SrGeSe₂ in P2₁/c, temperature: 300, grain: 20 | r²SCAN | c-axis phonon thermal conductivity κph at room temperature (Boltzmann transport equation, r²SCAN meta-GGA) 1.03 W/m-K
Ag₂GeO₃ in P2₁2₁2₁ | AMSET (on r²SCAN's bands) | photodiode electron mobility μn 45.0 cm² V⁻¹ s⁻¹ | mobility μp of holes in the photodiode material 3.0 cm² V⁻¹ s⁻¹
CuZr₂GeSi₃ in Cmcm | r²SCAN | shear modulus 95 GPa | Young's modulus 229 GPa
SmK₃Sb₂O₆ in P3̄m1 | r²SCANh (remark: 4f moments left out) | total magnetic moment per atom 0.00 μB per atom
AuYSi in P6₃/mmc | r²SCAN | shear modulus 52 GPa | Young's modulus 134 GPa
Zn2TeS in I-42d | HSE | theoretical direct band gap 2.50 eV
pyrochlore Zr₂La₂O₇ | HSE (remark: without LO-TO splitting) | highest-frequency Γ mode without LO–TO splitting 747 1/cm
MnZnCu₂Te₄(100) surface in I4̄2m | r²SCAN | WF 5.26 eV
TaAl5 in P6322, (0001) surface | r²SCAN+rVV10 | surface energy per unit area 1.71 J m-2
V12AuGa3 in Pmmm | r²SCAN | maximum local moment m_max 1.11 μB | magnetization 0.00 T | Fermi-level spin polarization magnitude 0.00 % | energy gain of the FM state over the most stable alternative spin configuration -28 meV per magnetic atom
BiYSe₃(0001) surface in R3m | r²SCAN+rVV10 (remark: may be polar) | surface energy per unit area 0.20 J m-2
Hf3TlC in Pm-3m | r²SCAN+rVV10 | volumetric mass density 13.79 g/cc | cohesive energy 6.46 eV atom⁻¹ | N(EF) 0.438 per eV per atom
Be₂Pt in Fddd | the Boltzmann equation for a metal (on r²SCAN's electron-phonon coupling, with PBEsol's spin-orbit correction) | r2SCAN electron mean free path at room temperature, including any spin-orbit correction 15.8 nm | resistivity due to electron-phonon scattering at room temperature 19.64 μΩ·cm | ρ(300 K) for 8 nm × 8 nm wire (r2SCAN, SOC-corrected where applicable) 39.3 μΩ·cm | electron Drude lifetime τD at room temperature from r2SCAN, with spin–orbit correction if any 21.9 fs | resistivity along the most resistive direction divided by that along the least resistive (r²SCAN, any spin-orbit correction included) 1.62 | ρph(300 K) along the best-conducting direction (r2SCAN, SOC-corrected where applicable) 17.02 μΩ·cm
Nb₂SrRbO₆(100) surface in P4/mmm | r²SCAN | surface energy per unit area 1.01 J m-2
Cu₂SiTe₃ in Cc | r²SCAN | ε∞ 14.43
ordered AuGaTe₁.₅Se₀.₅(101̄) surface in C2 | r²SCAN | surface energy per unit area 0.20 J m-2
BiTeSe₃ in P2₁/m | r²SCAN+rVV10 | volumetric mass density 6.12 g/cc | decomposition energy (negative if stable) 127 meV per atom | cohesive energy 2.73 eV atom⁻¹ | N(EF) 0.30 per eV per atom
β-CrPO4 in Cmcm | r²SCAN | E(first peak) − E(first inflection) 0.9 eV
Pt₂Sc₅Sb in I4/mcm | r²SCAN, from the optical spectrum | intraband plasma frequency 1.80 eV
chalcopyrite CdSiAs2 in I-42d | r²SCAN | atomic volume 23.9 A^3/atom
AlAsO4 in P3121 | G0W0@r²SCAN, with spin-orbit coupling where it matters, at 300 K | G0W0 hole density-of-states effective mass 17.02 m_0
CrP₂O₇ in P2₁, temperature: 300 | Boltzmann equation in PET-OMat, on a structure that the potential relaxed and DFT didn't (remark: without scattering by spins) | MLIP-BTE κl ∥ b at room temperature 2.22 W/m-K | κL,c(300 K) from MLIP + phonon BTE 2.83 W/m-K
MgCa₂Li₄Si₂N₆ in C2/m | r²SCAN | highest principal lattice thermal conductivity (LTC) at room temperature from an r2SCAN phonon BTE calculation 9.91 W/m-K
GeSe₂O₆ in P2₁/c | r²SCAN | maximum phonon frequency ω_max at the Gamma point (no NAC) 848 1/cm | relative contribution of the most intense infrared peak in the range 770–1250 cm⁻¹ to the total intensity of the whole spectrum 0.00 % | IIR of the most intense line in the range 770–1250 cm⁻¹ 27 km/mol per formula unit | ΣI_IR/V (770–1250 cm⁻¹) 0.221 km/mol per Å³ | frequency of the strongest IR mode between 770 and 1250 cm⁻¹ 835 1/cm